Simulation summary

[ωB97M-V/SMD//B3LYP-D4] water attack on cluster-modeled TiO2 (Ti(OH)3-OTi(OH)3) with Ti-O bond rupture in aqueous solution, neat H₂O, hydrolytic route, 6 added explicit H₂O (remark: this method missed its lab check; includes the metal's uptake of water; the metal may hold too few waters; forms with a further bridge, which can be much lower, were left out): electronic energy change on forming the reactant complex from the isolated reactants = -94.7 kJ mol⁻¹, transition-state electronic energy for Ti–O bond cleavage relative to separated reactants = -65.0 kJ mol⁻¹, E_elec(PC) rel. to isolated reactants = -62.8 kJ mol⁻¹
[ωB97M-V/SMD//B3LYP-D4] water-induced Si–Br bond scission in the Si(SiH3)3–Br cluster model of post-halogen-etch Si in aqueous media, pure water, 4 explicit water molecules added, via the associative pathway (remark: this method missed its lab check): electronic energy change on forming the reactant complex from the isolated reactants = -32.1 kJ mol⁻¹, ΔE_elec of the intermediate (adduct) vs. separated reactants = -52.0 kJ mol⁻¹, electronic energy of TS2 (Si-Br bond cleavage and H transfer) relative to the separated reactants = -45.8 kJ mol⁻¹, E_elec(PC) rel. to isolated reactants = -64.8 kJ mol⁻¹
[ωB97M-V/SMD//B3LYP-D4] aqueous cleavage of the Si-O bond of Si((CH2)3NH2)(OH)2-OSiH3 (a cluster model of a low-k film or a silane's monolayer) by acid hydrolysis with H3O⁺, microsolvated by 3 extra waters, 1 mol/L etchant, associative route (remark: this method missed its lab check): electronic energy change on forming the reactant complex from the isolated reactants = -110.3 kJ mol⁻¹, E_el(INT1, adduct) − E_el(separated reactants) = -58.2 kJ mol⁻¹, electronic energy of the second saddle point (H transfer) relative to the separated-reactant asymptote = -19.9 kJ mol⁻¹, E_el(INT2, adduct) − E_el(separated reactants) = -31.2 kJ mol⁻¹, electronic energy of transition state 3, where the silicon–oxygen bond breaks and hydrogen is transferred, relative to infinitely separated reactants = -30.1 kJ mol⁻¹, E_elec(PC) rel. to isolated reactants = -91.4 kJ mol⁻¹
[ωB97M-V/SMD//B3LYP-D4] wet-chemical oxidation of the Ge-Ge bond in the germanium model cluster GeH(GeH3)2-GeH3 by aqueous peracetic acid containing HF, microsolvated by 3 additional waters, 1 M etchant with its components preassociated, oxidation in a single step (remark: this method missed its lab check): electronic energy change on forming the reactant complex from the isolated reactants = -37.4 kJ mol⁻¹, E_elec(PC) rel. to isolated reactants = -390.6 kJ mol⁻¹
[ωB97M-V/SMD//B3LYP-D4] H3O⁺-mediated In–N bond hydrolysis in In(OH)2(H2O)–NH2 (InN cluster model) in aqueous solution, 3 additional explicit water molecules, 1 M etchant, hydrolysis (remark: this method missed its lab check; includes the metal's uptake of water; the metal may hold too few waters): electronic energy change on forming the reactant complex from the isolated reactants = -126.5 kJ mol⁻¹
[ωB97M-V/SMD//B3LYP-D4] aqueous cleavage of the Si-O bond of Si(CH3)2-O in the ring Si(CH3)2O(SiH2O) (a cluster model of a low-k organosilicate) by water (helped by H3PO4), microsolvated by 3 extra waters, 1 mol/L etchant, associative route (remark: this method missed its lab check): electronic energy change on forming the reactant complex from the isolated reactants = -30.5 kJ mol⁻¹, electronic energy of the first saddle point (Si–O bond formation) measured from the separated reactants = -21.4 kJ mol⁻¹, ΔE_elec of the intermediate (adduct) vs. separated reactants = -28.1 kJ mol⁻¹, ΔE‡_elec (separated reactants → TS2, Si–O bond rupture, 2 × H transfer) = -16.6 kJ mol⁻¹
[ωB97M-V/SMD//B3LYP-D4] Si-H cleavage reaction between the F⁻ anion and silicon in aqueous media (cluster model: SiH(SiH3)(OH)-H), microsolvated by 3 extra waters, 1 mol/L etchant, associative route (remark: this method missed its lab check): electronic energy change on forming the reactant complex from the isolated reactants = -44.2 kJ mol⁻¹, ΔE_elec of the intermediate (adduct) vs. separated reactants = -42.0 kJ mol⁻¹, electronic energy of the second transition state relative to the separated reactants (Si-H breaks and 2 H transfers) = 24.5 kJ/mol, E_elec(PC) rel. to isolated reactants = -84.3 kJ mol⁻¹
[ωB97M-V/SMD//B3LYP-D4] the aqueous oxidation of the Ge-Si bond of GeH(SiH3)(OH)-SiH3 (a cluster model of SiGe) by H2O2 with F⁻, 3 further explicit waters, etchant at 1 mol/L, its parts already together, multistep oxidation (remark: this method missed its lab check): electronic energy change on forming the reactant complex from the isolated reactants = -42.9 kJ mol⁻¹, E_el(TS1) − E_el(separated reactants) for Si–O bond formation with H transfer = 11.0 kJ mol⁻¹, electronic energy of the first intermediate relative to the separated reactants (with the bond whole) = 1.5 kJ/mol, electronic energy of the transition state involving 2 hydrogen transfers (TS2) referenced to the infinitely separated reactants = 24.2 kJ mol⁻¹, electronic energy of the second intermediate relative to the separated reactants (with the bond whole) = 0.4 kJ/mol, electronic energy of the third transition state relative to the separated reactants (Ge-O forms, Ge-Si breaks, O-O breaks and 2 H transfers) = 40.7 kJ/mol
[ωB97M-V/SMD//B3LYP-D4] H3O⁺-assisted cleavage of the Sc–N bond by HF in water for the ScF2(H2O)-NHSc(OH)2(H2O) cluster model of ScN, pathway with the new ligand coordinating to the metal first, 3 additional explicit waters, preformed etchant complex at 1 mol/L (remark: this method missed its lab check; includes the metal's uptake of water; the metal may hold too few waters; forms with a further bridge, which can be much lower, were left out): electronic energy change on forming the reactant complex from the isolated reactants = -260.2 kJ mol⁻¹, electronic energy of the first saddle point (Sc–F bond formation) measured from the separated reactants = -233.3 kJ mol⁻¹, relative electronic energy of the intermediate with the bond uncleaved and a new ligand other than water at the metal center (separated reactants = 0) = -284.9 kJ mol⁻¹, electronic energy of TS2 (Sc-N bond cleavage and H transfer) relative to the separated reactants = -222.6 kJ mol⁻¹, E_elec(PC) rel. to isolated reactants = -344.5 kJ mol⁻¹
[ωB97M-V/SMD//B3LYP-D4] hydrolysis of the Si–Si bond in the SiGe cluster model Si(OH)3-Si(SiH3)(GeH3)2 in aqueous solution, pure water, 3 explicit water molecules added, via the associative pathway (remark: this method missed its lab check): electronic energy change on forming the reactant complex from the isolated reactants = -53.1 kJ mol⁻¹, electronic energy of the first saddle point (Si–O bond formation) measured from the separated reactants = -5.5 kJ mol⁻¹, E_el(INT1, adduct) − E_el(separated reactants) = -14.3 kJ mol⁻¹, ΔE_el of the second saddle point vs. separated reactants, Si-Si breaks and H transfer = 22.0 kJ mol⁻¹, relative electronic energy of the second intermediate (bond cleaved, new group at the center, separated reactants set to zero) = -10.4 kJ mol⁻¹, ΔE(TS3, H transfer) relative to isolated reactants = -1.4 kJ mol⁻¹
[ωB97M-V/SMD//B3LYP-D4] the aqueous cleavage of the Si-O bond of Si(C6H5)(OH)2-OSiH3 (a cluster model of a low-k film or a silane's monolayer) by HF with H3O⁺, 3 further explicit waters, etchant at 1 mol/L, its parts already together, associative path (remark: this method missed its lab check): electronic energy change on forming the reactant complex from the isolated reactants = -50.1 kJ mol⁻¹, ΔE_el(separated reactants → TS1, Si–F formation + 2 H transfers) = -13.3 kJ mol⁻¹, E_el(INT1, adduct) − E_el(separated reactants) = -58.2 kJ mol⁻¹, electronic energy of the second saddle point (H transfer) relative to the separated-reactant asymptote = -25.3 kJ mol⁻¹, E_el(INT2, adduct) − E_el(separated reactants) = -30.3 kJ mol⁻¹, ΔE(TS3, H transfer) relative to isolated reactants = -26.6 kJ mol⁻¹
[ωB97M-V/SMD//B3LYP-D4] the aqueous cleavage of the Si-O bond of Si(OH)2-O in the ring Si(OH)2O(Si(OH)2O)2 (a cluster model of strained SiO2) by water (helped by H3PO4), 3 further explicit waters, etchant at 1 mol/L, associative path (remark: this method missed its lab check): electronic energy change on forming the reactant complex from the isolated reactants = -74.4 kJ mol⁻¹
[ωB97M-V/SMD//B3LYP-D4] wet-etch step in which aqueous HF2⁻ cleaves the SiC or SiCO model cluster SiF3-CH2Si(OH)3 at the Si-C bond, microsolvated by 3 extra waters, 1 mol/L etchant, associative route (remark: this method missed its lab check): electronic energy change on forming the reactant complex from the isolated reactants = -57.1 kJ mol⁻¹, E_el(TS1) − E_el(separated reactants) for Si–F bond formation with H transfer = -54.8 kJ mol⁻¹, E_el(INT1, adduct) − E_el(separated reactants) = -84.6 kJ mol⁻¹, E_el(TS2) − E_el(separated reactants) for Si-F bond formation and H transfer = -55.9 kJ mol⁻¹, E_el(INT2, adduct) − E_el(separated reactants) = -78.1 kJ mol⁻¹, electronic energy of the third TS with respect to the isolated reactants, Si-C bond cleavage coupled with transfer of 3 H = 18.5 kJ mol⁻¹
[ωB97M-V/SMD//B3LYP-D4] rupture of the Si–N linkage upon HF2⁻ attack on Si(OH)3–NHSiH3 (a molecular model of silicon nitride) in aqueous media, A-type (associative) path, +1 explicit H2O, 1 M etchant (remark: this method missed its lab check; with so few waters the separated reactants lie too high, so the etchant seems too reactive): electronic energy change on forming the reactant complex from the isolated reactants = -54.3 kJ mol⁻¹, electronic energy of the first saddle point (Si–F bond formation) measured from the separated reactants = -23.1 kJ mol⁻¹, E_el(INT1, adduct) − E_el(separated reactants) = -49.0 kJ mol⁻¹, electronic energy of the transition state involving 2 hydrogen transfers (TS2) referenced to the infinitely separated reactants = -3.1 kJ mol⁻¹, E_el(INT2, adduct) − E_el(separated reactants) = -74.2 kJ mol⁻¹, electronic energy of the third saddle point (Si-N breaking) relative to the separated-reactant limit = -63.2 kJ mol⁻¹
[ωB97M-V/SMD//B3LYP-D4] aqueous-phase reaction in which ClO⁻ oxidizes the Ge-Ge bond of the germanium model cluster GeH2(OH)-GeH3, stepwise oxidative pathway, 1 M etchant, 3 added explicit waters (remark: this method missed its lab check): electronic energy change on forming the reactant complex from the isolated reactants = -41.6 kJ mol⁻¹, ΔE_elec of the intermediate (adduct) vs. separated reactants = -36.1 kJ mol⁻¹, electronic energy of the second transition state relative to the separated reactants (Ge-O forms, Ge-Ge breaks and O-Cl breaks) = 25.7 kJ/mol, E_elec(PC) rel. to isolated reactants = -411.6 kJ mol⁻¹
[ωB97M-V/SMD//B3LYP-D4] cleavage of the Si–Cl bond in Si(SiH3)3–Cl (a cluster model of halogen-etched silicon) by HF in aqueous solution, no extra explicit H2O, [etchant] = 1 M, direct route, no adduct (remark: this method missed its lab check): electronic energy change on forming the reactant complex from the isolated reactants = -5.9 kJ mol⁻¹, ΔE_el of the TS relative to the separated reactants, concerted Si-F formation, Si-Cl breaking and H transfer = 120.3 kJ mol⁻¹, E_elec(PC) rel. to isolated reactants = -12.7 kJ mol⁻¹